Calculated properties

| Compound | Space group | System | Theory | Remark | Result |
|---|---|---|---|---|---|
| amorphous In-Zn oxide (In:Zn = 2:1) | - | O atom (bonded to 4 In; 3.72 Å from the defect) at interstitial H (charge -1; as H on metal; nearest metals In at 1.8 Å, In at 1.9 Å, Zn at 2.9 Å, In at 3.0 Å and Zn at 3.4 Å) | HSE06 on r2SCAN geometries | such values missed their lab check; a learned potential made the glass; usually not the lowest form at this charge | quadrupole coupling C_Q of ¹⁷O -2.71 MHz |
| V_O in a-In-Ga-Zn-O (In:Ga:Zn = 2:3:1) | - | - | HSE06 | a learned potential made the glass; not checked against measurements | standard deviation over samples of the long-range migration barrier from the deepest site (charge +2) 0.28 eV |
| amorphous In-Ga-O with In:Ga = 1:2 | - | O atom (bonded to 3 Ga; 2.79 Å from the defect) at an O vacancy (charge +2; the missing O was bonded to 4 Ga; nearest metals Ga at 2.1 Å, Ga at 2.1 Å, Ga at 2.1 Å, Ga at 2.2 Å and Ga at 3.3 Å) | HSE06 on r2SCAN geometries | such values missed their lab check; a learned potential made the glass | quadrupole coupling C_Q of ¹⁷O 7.16 MHz |
| the gas-phase dissociative ionization e⁻ + TiCpH3 → TiCpH2 + H⁺ + 2 e⁻ | - | - | r2SCAN-D4//ωB97X-D3(BJ) | not checked against measurements | thermochemical threshold energy at 0 K 16.09 eV |
| bare (0001) face of ruthenium | - | full inhibitor layer of benzotriazole (bound by benzotriazole → C6H5N3*), 1.57 nm² cell, 1.9 molecules per nm² | r2SCAN+rVV10 | this method missed its lab check on layers' densities and losses | mean reaction energy per molecule -4.20 eV; reaction energy of putting back the most weakly held molecule -3.48 eV |
| Si segregated at the Σ5 (310)[001] symmetric tilt grain boundary in fcc Cu | - | substituting for Cu 2.7 Å from the boundary plane, one solute atom per 0.81 nm² | r2SCAN | this method missed its lab check | segregation energy from a substitutional site in bulk Cu (negative if bound) -0.06 eV |
| amorphous In-Zn-O with In:Zn = 1:3 | - | Zn atom (bonded to 4 O; 3.96 Å from the defect) at an O vacancy (charge +2; the missing O was bonded to 3 In and 1 Zn; nearest metals Zn at 1.7 Å, In at 2.6 Å, In at 2.7 Å, In at 2.8 Å and Zn at 3.2 Å) | r2SCAN | not checked against measurements; a learned potential made the glass; includes a lasting rearrangement of the glass; without the cell's charged background, about 0.2 eV higher per unit of positive charge; with the core hole its sign may differ | initial-state Zn 1s binding-energy shift (relative to its element's mean in the defect-free film) 0.12 eV; initial-state Zn 1s binding-energy shift (relative to the same atom without the defect) 0.24 eV |
| amorphous In-Zn oxide (In:Zn = 5:1) | - | H atom (of a hydroxyl; nearest O at 0.995 and 1.74 Å; its O has In at 2.20 Å (which has 6 O), In at 2.23 Å (6 O), In at 2.29 Å (6 O)) at interstitial H (charge +1; as a hydroxyl; nearest metals In at 2.6 Å, In at 2.7 Å, In at 2.7 Å, In at 2.8 Å and In at 3.0 Å) | HSE06 on r2SCAN geometries | such values missed their lab check, which had only other elements; a learned potential made the glass | quadrupole coupling C_Q of ²H 0.206 MHz; field-gradient asymmetry η 0.04 |
| dissociative electron ionisation of isolated Fe(CO)3(OH2) (products: Fe(CO)2(OH2), CO⁺, 2 e⁻) | - | - | r2SCAN-D4//ωB97X-D3(BJ) | not checked against measurements | thermochemical threshold energy at 0 K 15.61 eV |
| AlIr | Pm-3m | Ir self-interstitial | PBEsol | the same calculation in r2SCAN missed its lab check on diffusion in compounds; pairs of vacancies form at almost no cost in this crystal | activation energy of diffusion, formation plus migration (stoichiometric crystal at 300 °C) 8.28 eV |
| N on O's site in amorphous Ga-Zn oxide (Ga:Zn = 1:2) | - | at an O site originally bonded to Ga at 1.87 Å, Zn at 1.99 Å, Zn at 2.20 Å, Zn at 2.21 Å | r2SCAN | a learned potential made the glass; not checked against measurements, and a related check on crystals missed; a single hole may be bound too weakly; one site in one model; the holes would rather be in the valence band | transition level below conduction band (+1/0) 1.70 eV; transition level above valence band (+1/0) -0.37 eV |
| atomic H adlayer on Al-terminated θ-CuAl2(001) | - | 1.46 nm² cell | rev-vdW-DF2 | - | work function (0.7 per nm²) 4.22 eV; mean Bader charge per adsorbate (0.7 per nm²) -0.71 e; work function (2.7 per nm²) 4.36 eV; mean Bader charge per adsorbate (2.7 per nm²) -0.76 e; work function (5.5 per nm²) 4.43 eV; mean Bader charge per adsorbate (5.5 per nm²) -0.79 e |